WC run on La₃AuGa₂(110) surface (space group P4/mmm), d_slab = 7.9 Å (remark: doubtful: it includes the strain energy of another functional's geometry) finished: surface energy = 1.0 J/m2
r2SCAN meta-GGA run on YOs₂Si₂(100) surface (space group I4/mmm), d_slab = 4.1 Å finished: surface energy = 2.5 J/m2
r2SCAN+rVV10 run on InNiO₃(11-20) surface (space group R3c), d_slab = 10.4 Å (remark: doubtful: it includes the strain energy of another functional's geometry) finished: surface energy = 1.6 J/m2
HSE06 hybrid DFT run on VWGeSi₃(110) surface (space group P4mm), d_slab = 9.0 Å (remark: doubtful: it includes the strain energy of another functional's geometry) finished: surface energy = 2.4 J/m2
SevenNet-0 (machine-learned potential) run on V4AuC2S (space group P-6m2), (11-20) surface, 7.5 Å film finished: surface energy = 1.9 J/m2
r2SCAN+rVV10 run on La₂Hf₂O₅Se₂(101) surface (space group I4/mmm), d_slab = 8.0 Å finished: surface energy = 1.1 J/m2
DFT (PBEsol) run on TaRh₂(001) surface (space group Pnma), d_slab = 8.2 Å finished: surface energy = 2.5 J/m2
Stillinger-Weber (force field) run on ZnSe(100) surface (space group Pmmn), d_slab = 8.0 Å finished: surface energy = 0.8 J/m2; vs measured: ZnSe (F-43m): surface energy = 0.6 J/m² ((110) face, fracture energy, fracture experiments)
HSE06 hybrid DFT run on Ca₃ZnAl₃Ge₂(10-10) surface (space group P-62m), d_slab = 12.1 Å (remark: doubtful: it includes the strain energy of another functional's geometry) finished: surface energy = 0.9 J/m2
BEEF-vdW run on CaAgBi(10-10) surface (space group P6₃mc), d_slab = 16.7 Å (remark: doubtful: it includes the strain energy of another functional's geometry) finished: surface energy = 0.7 J/m2
PET-OMat-S (machine-learned potential) run on Sc₂Zn(100) surface (space group I4/mmm), d_slab = 8.1 Å finished: surface energy = 1.2 J/m2
SevenNet-0+D3(BJ) (machine-learned potential) run on scheelite LuPO₄(001) surface, d_slab = 8.2 Å finished: surface energy = 1.0 J/m2
r2SCAN meta-GGA run on MgY₄In₃(100) surface (space group I4/mmm), d_slab = 7.9 Å finished: surface energy = 1.0 J/m2
HSE06 hybrid DFT run on MgSbSe₂I(010) surface (space group C2/m), d_slab = 8.1 Å finished: surface energy = 0.3 J/m2
r2SCAN meta-GGA run on ordered Ga₀.₇₅Al₀.₂₅As(11-20) surface (space group P3m1), d_slab = 8.0 Å finished: surface energy = 0.7 J/m2
DFT-LDA run on RbICl(100) surface (space group P-1), d_slab = 13.7 Å (remark: doubtful: it includes the strain energy of another functional's geometry) finished: surface energy = 0.2 J/m2
SevenNet-l3i5 (machine-learned potential) run on Ca₂Au₆Sb(10-10) surface (space group P-3m1), d_slab = 22.0 Å finished: surface energy = 0.6 J/m2
r2SCAN+SOC run on Zr₄IrPt(101) surface (space group P4/mcc), d_slab = 8.4 Å (remark: doubtful: it includes the strain energy of another functional's geometry) finished: surface energy = 1.8 J/m2
DFT-LDA run on ordered Mg₀.₂₅Zn₀.₇₅S₀.₂₅Se₀.₇₅(010) surface (space group Cm), d_slab = 6.0 Å (remark: doubtful: it includes the strain energy of another functional's geometry) finished: surface energy = 0.6 J/m2
r2SCAN meta-GGA run on Al2Ge2O7 (space group P21/c), (010) surface, 9.6 Å film finished: surface energy = 1.2 J/m2
AM05 run on Ni3Si4 (space group C2/m), (010) surface, 9.0 Å film (remark: doubtful: it includes the strain energy of another functional's geometry) finished: surface energy = 2.0 J/m2
r2SCAN meta-GGA run on La₂Pd₂Au₃(001) surface (space group C2/m), d_slab = 13.4 Å finished: surface energy = 1.1 J/m2
r2SCAN meta-GGA run on Rb₄GaI₅(100) surface (space group I4), d_slab = 11.2 Å finished: surface energy = 0.1 J/m2
HSE06 hybrid DFT run on Sc₂MnRh₃(11-20) surface (space group P-3m1), d_slab = 8.8 Å (remark: doubtful: it includes the strain energy of another functional's geometry) finished: surface energy = 1.9 J/m2